Simulation summary

Compound, Symmetry, System, Functional, Remark, Result
Ga2InScO6, No. 146, -, WC, -, conduction-band effective mass 0.29 m_e
(100)-oriented NiCoHfSi2 surface, No. 119, t_film = 5.6 Å, DFT (PBE), -, density of electronic states g(E) within roughly 0.2 eV on either side of the Fermi level 0.962 states/eV per atom; spin polarisation of the electronic states near the Fermi level -3.59 %; maximum local spin moment 0.164 Bohr magnetons
ordered Sn0.5Ge1.5SiN4, No. 160, "neutral germanium-site vacancy, 28-atom host supercell", DFT (PBEsol), -, total spin moment m_s of the cell 1.92 Bohr magnetons; maximum local spin moment 0.503 Bohr magnetons
ordered Sn0.5GeSi5.5C, No. 8, -, optB88-vdW, doubtful: it includes the strain energy of another functional's geometry, ΔE_mix vs. Cm Ge3Si11C2 and Cm Sn3Si11C2 25.38 meV/atom
(11-20)-oriented NbZrCN surface, No. 160, t_film = 6.4 Å, rev-vdW-DF2, doubtful, density of electronic states g(E) within roughly 0.2 eV on either side of the Fermi level 0.432 states/eV per atom
β-brass (ZnCu), No. 221, "(110)-oriented surface, t_film = 10.5 Å", PBEsol+D3(BJ), -, E_vac − E_F 4.7 eV
α-GeTe, R3m, "(11-20) surface, 12.7 Å film", DFT (PBE), -, avg. NN distance r_NN 2.806 angstrom; film thickness t from the outermost nuclear positions 10.79 angstrom; shortest nearest-neighbor distance 2.784 angstrom
InAu2Sc, -, "film with its surfaces parallel to the (110) planes, ≈7-Å-thick layer", DFT (PBEsol), -, E_vac − E_F 4.3 eV
Co2Al3, C2/m, "(100) surface, 3.7 Å film", r2SCAN meta-GGA, -, density of electronic states g(E) within roughly 0.2 eV on either side of the Fermi level 0.520 states/eV per atom
BiSbSeTe2, No. 160, "2D sheet, N = 2 layers", DFT-LDA, doubtful, ionization potential (IP) 5.1 eV
wurtzite MgTe, No. 186, "neutral magnesium-site vacancy, 36-atom host supercell, Te-rich regime", DFT (PBEsol), -, ΔE_f 2.4 eV
(10-10)-oriented SnNaSb surface, No. 186, t_film = 3.7 Å, DFT (PBE), -, EA 3.9 eV
(001)-oriented Ni surface, No. 225, t_film = 13.9 Å, DFT (PBEsol), -, avg. NN distance r_NN 2.426 angstrom; film thickness t from the outermost nuclear positions 12.02 angstrom; shortest nearest-neighbor distance 2.405 angstrom
KRb2AsCl3F3, No. 42, -, SCAN, doubtful: it includes the strain energy of another functional's geometry, ΔE_mix vs. Fm-3m Rb2KAsF6 and Fm-3m Rb2KAsCl6 5.705 meV/atom
(010)-oriented ordered Zr0.5Ti0.5Si surface, No. 31, t_film = 13.5 Å, r2SCAN meta-GGA, -, surface energy per unit area 2.5 J/m^2
alpha-NaAlO2, R-3m, "Pb substituting for Al, under +1.2% of biaxial strain in the (0001) plane (on the ordered crystal's own axes), 1 in 7", DFT (PBE), -, "unit-cell parameter a 2.935 angstrom; lattice parameter c 16.45 angstrom; doped-site bond distance d_avg, averaged over the 6 nearest neighbours 2.250 angstrom; lattice volume change on a per-atom basis 2.338 %"